Calculated properties

## the gas-phase reaction GeCl2(OiPr)2 → GeCl2(OiPr) + OiPr
a collision-limit estimate on r2SCAN-D4//PBE0-D3(BJ) results
remark: not checked against measurements
log10 of an upper bound on the high-pressure rate constant in s⁻¹ (200 °C): -16.8
log10 of an upper bound on the high-pressure rate constant in s⁻¹ (300 °C): -10.3
log10 of an upper bound on the high-pressure rate constant in s⁻¹ (400 °C): -5.7

## amorphous phase of InGaZnO4 (3 K/ps quench), O atom (bonded to 3 In and 1 Ga; 3.15 Å from the defect) at an O vacancy (charge +2; the missing O was bonded to 1 In, 1 Ga and 1 Zn; nearest metals Ga at 2.2 Å, In at 2.3 Å, Zn at 2.3 Å, Zn at 2.7 Å and Zn at 3.2 Å)
r2SCAN meta-GGA results
remark: not checked against measurements; a learned potential made the glass; without the cell's charged background, about 0.2 eV higher per unit of positive charge; with the core hole its sign may differ
initial-state O 1s binding-energy shift (relative to its element's mean in the defect-free film): 0.55 eV
initial-state O 1s binding-energy shift (relative to the same atom without the defect): 0.14 eV

## zircon-type HfSiO4, H(i)–N(O) complex, charge -1, spin 1/2, about C1 symmetry, nucleus: N with 1 H at 1.03 Å, 1 Si at 1.70 Å and 2 Hf at 2.18 to 2.28 Å, part of the defect, 3.86 Å from the atom with the most spin
HSE06 hybrid DFT results
remark: this charge is never the stable one
principal ¹⁴N hyperfine value (smallest in size): 0.00 MHz
principal ¹⁴N hyperfine value (middle in size): -0.24 MHz
principal ¹⁴N hyperfine value (largest in size): -0.26 MHz
core-polarization part of the isotropic ¹⁴N hyperfine coupling: 0.03 MHz

## monoclinic ZrO2 (P21/c), interstitial H next to interstitial H, charge +1, spin 1/2, about C1 symmetry, nucleus: O with 4 Zr at 2.15 to 2.27 Å, 3.87 Å from the atom with the most spin
HSE06 hybrid DFT results
remark: this charge is never the stable one
principal ¹⁷O hyperfine value (smallest in size): 1.84 MHz
principal ¹⁷O hyperfine value (middle in size): 2.06 MHz
principal ¹⁷O hyperfine value (largest in size): -6.24 MHz
core-polarization part of the isotropic ¹⁷O hyperfine coupling: 1.71 MHz

## polar o-Hf0.5Zr0.5O2 co-doped with cation-site Sc (6.25%) and anion-site F (3.12%), fully relaxed, single Hf15Zr15Sc2O62F2 SQS
r2SCAN+rVV10 results
remark: not checked against measurements
Hill bulk modulus: 217 GPa
Hill shear modulus: 113 GPa

## methylated amorphous SiO2 (a model of SiOCH), with 2.8 Si-CH3 and 1.4 OH per nm², bis(ethylcyclopentadienyl)ruthenium adsorbed on a full inhibitor layer of butyltrihydroxysilane (bound by Si(nBu)(OH)3 → SiC4H11O3* + H*; 2.8 per nm²), less one molecule per cell,, 1.45 nm² cell, gas at 10 Pa
transition-state theory on ωB97M-V//r2SCAN+rVV10 results
remark: not checked against measurements; one patch of a glass that a learned potential made; the slab may have a lower form; with estimated vibrations
log10 of the equilibrium fractional coverage by the intact molecule, ignoring reactions (250 °C): -5.3

## Ru/Cu(110) (single adatom, 1.5% biaxial compression)
DFT (PBEsol) results
remark: not checked against measurements
hopping diffusion barrier in the easiest direction: 0.277 eV
hopping diffusion barrier in the second easiest direction: 2.271 eV

## wurtzite-structure Al0.67Sc0.33N with 16.7% of its cation sites occupied by Y, (0001) film, -2% epitaxial strain, one Al24Sc16Y8N48 SQS supercell, single-domain state
r2SCAN meta-GGA results
remark: the same calculation in r2SCAN+rVV10 missed its lab check
piezoelectric constant d33,f of a clamped film (along its normal): 10.95 pm/V

## amorphous In-Ga-Zn oxide (In:Ga:Zn = 5:1:6), O atom (bonded to 3 In and 1 Zn; 3.07 Å from the defect) at interstitial H (charge -1; as H on metal; nearest metals Zn at 1.7 Å, In at 2.0 Å, In at 2.8 Å, In at 3.0 Å and Zn at 3.1 Å)
LAK on r2SCAN geometries results
remark: such values missed their lab check; a learned potential made the glass; usually not the lowest form at this charge
quadrupole coupling C_Q of ¹⁷O: 1.31 MHz

## otherwise bare Si(001)-(2×1), reaction SnH2* → SnH* + H* (decomposition of an adsorbed fragment; the group's H moves to a surface Si atom that is bonded to its site) bridging neighbouring atoms of two dimers in one row (Si and Si), lateral cell area of 2.36 nm²
rev-vdW-DF2//r2SCAN+rVV10 results
remark: not checked against measurements; a state with two lone dangling bonds may have a lower, spin-polarized form
reaction energy: -0.67 eV

## dissociation of SeH(SH) into Se(SH) and H in the gas phase
CCSD(T)//ωB97X-D3(BJ) results
remark: not checked against measurements
bond dissociation energy at 0 K: 2.86 eV

## adsorbed SiCH2CHCH2 on the Si-terminated (011) facet of PtSi (axes chosen so that b < a < c)
rev-vdW-DF2 results
remark: this method missed its lab check
formation energy (against CH4(g), SiH4(g) and H2(g)): 1.54 eV

## Pd2Si (P-62m), freestanding 0.55 nm (0001) film, 3 atomic layers thick, each surface Pd/Si-terminated and cut 1.75 Å above the underlying Pd/Si layer, T = 300 K, current in the [11-20] direction
PBEsol + non-self-consistent spin-orbit coupling on rescaled r2SCAN geometries results
remark: not checked against measurements
ballistic conductance per width: 4.76 G₀/nm
ballistic conductance per cross-sectional area: 0.681 ×10¹⁵ S/m²
ratio to the bulk's ballistic conductance per area: 1.95
ratio to the bulk's conductivity (at the same constant relaxation time): 1.13

## third transition state in the aqueous cleavage of the Si-N bond of Si(NH2)2F-NHSiH3 (a cluster model of silicon nitride) by F⁻, 4 further explicit waters, etchant at 1 mol/L, associative path; at this point: Si-F forms
B3LYP-D4/C-PCM results
Si-N distance (bond to the leaving group): 1.766 Å
magnitude of the imaginary frequency: 137 cm-1
Si-F distance (forming bond): 2.281 Å
angle between the forming bond and the bond to the leaving group: 169 degrees

## gaseous CH2FI⁻, doublet, in loosely held pieces, anion of: fluoroiodomethane
ωB97X-D3(BJ) results
zero-point energy: 0.686 eV
lowest harmonic wavenumber: 44 cm-1
highest harmonic wavenumber: 3327 cm-1

## Hf0.5Zr0.5O2 in the polar orthorhombic Pca2_1 structure with Y replacing 12.5% and Ce replacing 6.25% of the cations, charge-balanced by vacancies on 3.12% of the O sites, zero stress, single Hf13Zr13Y4Ce2O62 SQS, single domain, axis 1 ∥ long axis, axis 3 ∥ P (fluorite reference)
HSE06 hybrid DFT results
remark: not checked against measurements; the polar phase is strongly distorted; a more distorted form of the stress-free polar phase is lower; functionals disagree widely
piezoelectric constant d33: -0.4 pm/V
piezoelectric constant d33,f of a clamped film (along c): -0.44 pm/V